Simulation summary

* clean monoclinic HfO2(001) slab, surface Hf atom (bonded to 6 O, and to F of the adsorbate; 1.0 Å below the adsorbate-free surface's top heavy atom) beside reacted ClF3 (split into ClF (on O) and 2 × F (on Hf)), coverage 0.95 × 10¹⁴ cm⁻²: r2SCAN ΔSCF on r2SCAN+rVV10 geometries (remark: its lab check passed, but had no case like this; the surface is metastable, as it has a lower form; other products may be lower; less sure for a transition metal in a compound) Hf 4f7/2 CLS relative to the substrate component -0.03 eV, Hf 4f7/2 XPS shift due to initial-state effects, measured from the substrate's own peak -0.20 eV, final-state component of the Hf 4f7/2 CLS (referenced to the substrate line) 0.17 eV